First-principles data

At the transition-state theory on optB88-vdW//r²SCAN+rVV10 level, tricarbonyl(trimethylenemethane)ruthenium adsorbed on a full inhibitor layer of butanoic acid (bound by nPrCOOH + OH* → C4H7O2* + H2O; 3.4 per nm²), less one molecule per cell, on amorphous SiO2 surface with an OH density of 4.1 nm⁻² (1.45 nm² surface unit cell, gas-phase pressure of 10 Pa) (remark: not checked against measurements; one patch of a glass that a learned potential made; the slab has a lower form; with estimated vibrations) shows a log10 of the equilibrium fractional coverage by the intact molecule at 250 °C, ignoring reactions of -6.8.